DFT results

r2SCAN+rVV10 run on isolated Pt_ad on Ir(111) (biaxial tension, ε = 3%) finished: distance to the nearest Ir atom (at the easiest hop's saddle) = 2.47 Å, height above the clean surface's outermost atom (at the easiest hop's saddle) = 1.93 Å, Bader charge (at the easiest hop's saddle) = -0.18 e, magnitude of its Hirshfeld spin moment (at the easiest hop's saddle) = 0.00 μB